DFT results

crystal, symmetry, theory, result
Ag₂SnTeSe₂, Cmc2₁, HSE06 + spin-orbit coupling, "thermopower S (undoped, T = 600 K) -404 μV/K; thermopower S (undoped, T = 900 K) -269 μV/K"
TaMoN, P4/nmm, HSE06 + spin-orbit coupling, undoped a-axis Seebeck coefficient at 300 K 2 μV/K; undoped a-axis Seebeck coefficient at 600 K 6 μV/K; undoped a-axis Seebeck coefficient at 900 K 9 μV/K; Seebeck coefficient along c at zero doping and T = 300 K -3 μV/K; Seebeck coefficient along c at zero doping and T = 600 K -5 μV/K; Seebeck coefficient along c at zero doping and T = 900 K -6 μV/K